Calculated properties

According to r2SCAN+D3(BJ), trigonal Al₆Te₂Se₃S in P3m1 (-2% biaxial strain in the (0001) plane) has a calculated band gap of 0.93 eV.

At the HSE level, Ga3Al5P7As in R3m (-1.5% biaxial strain in the (0001) plane) shows a calculated band gap of 1.98 eV.